| Crystal | Space group | Theory | Result | lab value |
|---|---|---|---|---|
| Ti4MnCu3Cd2 | P4mm | DFT-r2SCAN | density ρ 7.23 g/cc; energy relative to competing phases 33 meV/atom; E<sub>coh</sub> per atom 3.68 eV per atom; electronic DOS g(E<sub>F</sub>) 0.37 per eV per atom | - |
| Zr<sub>6</sub>Sc<sub>4</sub>Tl<sub>2</sub>N<sub>9</sub> | P-3m1 | DFT-r2SCAN | density ρ 7.38 g/cc; energy relative to competing phases 63 meV/atom; E<sub>coh</sub> per atom 6.40 eV per atom; electronic DOS g(E<sub>F</sub>) 0.38 per eV per atom | - |
| AlBeZnCuTe<sub>4</sub> | I-4 | DFT-r2SCAN | density ρ 5.31 g/cc; energy relative to competing phases 7 meV/atom; E<sub>coh</sub> per atom 3.19 eV per atom | - |
| Fe5Pd7 | C2/m | DFT-r2SCAN | density ρ 10.13 g/cc; energy relative to competing phases 35 meV/atom; E<sub>coh</sub> per atom 4.44 eV per atom; electronic DOS g(E<sub>F</sub>) 0.63 per eV per atom | - |
| double perovskite strontium yttrium tantalate | - | DFT-r2SCAN | density ρ 6.38 g/cc; energy relative to competing phases -45 meV/atom; E<sub>coh</sub> per atom 6.74 eV per atom | - |
| rhombohedral perovskite AlBiO<sub>3</sub> | - | DFT-PBEsol | density ρ 8.56 g/cc; energy relative to competing phases 17 meV/atom | density 8.201 g/cm³ (perovskite, from unit-cell volume) |
| InIrYb | Pnma | DFT-r2SCAN | density ρ 12.62 g/cc; energy relative to competing phases -1 meV/atom; E<sub>coh</sub> per atom 4.53 eV per atom; electronic DOS g(E<sub>F</sub>) 0.94 per eV per atom | - |
| AuGdO<sub>3</sub> | Pbcm | DFT-r2SCAN | density ρ 9.70 g/cc; energy relative to competing phases -40 meV/atom; E<sub>coh</sub> per atom 5.23 eV per atom | - |
| Ga<sub>2</sub>Zn<sub>3</sub>IrNi<sub>6</sub> | P1 | DFT-r2SCAN | density ρ 10.26 g/cc; energy relative to competing phases 28 meV/atom; E<sub>coh</sub> per atom 4.04 eV per atom; electronic DOS g(E<sub>F</sub>) 0.44 per eV per atom | - |
| bismuth sulfate | R-3 | DFT-r2SCAN | density ρ 4.07 g/cc; energy relative to competing phases 25 meV/atom; E<sub>coh</sub> per atom 4.24 eV per atom | Bi2(SO4)3 (phase not stated): density 5.08 g/cm³ |
| Hf<sub>2</sub>ON<sub>2</sub> | P1 | DFT-r2SCAN | density ρ 10.49 g/cc; energy relative to competing phases -3 meV/atom; E<sub>coh</sub> per atom 7.50 eV per atom | - |
| trigonal cesium praseodymium copper sulfide Cs17Pr18CuS36 | P3m1 | HSEsol | density ρ 4.52 g/cc; energy relative to competing phases 8 meV/atom | - |